DFT results

We ran r2SCAN meta-GGA on Y₃AlN₄ (Pm3̄m, no. 221) and found that its mean atomic volume is 13.5 Å³/atom.
We ran r2SCAN meta-GGA on the Pb₆S₅Te(100) surface (C2/m, no. 12) (t_film = 10.4 Å) and found that its surface formation energy is 0.39 J/m^2.
We ran SOGGA on a (100) film of Nb4SiBi2 (about 10 Å thick (on the ordered crystal's own axes)) and found that its work function φ is 4.20 eV.
We ran HSE06 hybrid DFT on Pt substituting for Au in YAuBi2 (C2/m) (1 in 8) and found that its electronic DOS in a window of about ±0.4 eV centered on the Fermi energy is 0.348 states/eV per atom.